formula; method; remark; result
CH3 adsorbed on Si-terminated MnP-type RhSi(011) (axes b < a < c); detailed balance with unit sticking on RPBE//rev-vdW-DF2; the same calculation in rev-vdW-DF2 missed its lab check on binding energies; "log10 of the desorption rate constant in s⁻¹ (200 °C) -6.7; log10 of the desorption rate constant in s⁻¹ (300 °C) -2.8; log10 of the desorption rate constant in s⁻¹ (400 °C) -0.1"
Ru(CH₃C(CH₂)CC(CH₂)CH₃) on the Ru(101̄1) surface; RPBE//rev-vdW-DF2; the same calculation in rev-vdW-DF2 missed its lab check; formation energy (against Ru(s), CH4(g) and H2(g)) 7.96 eV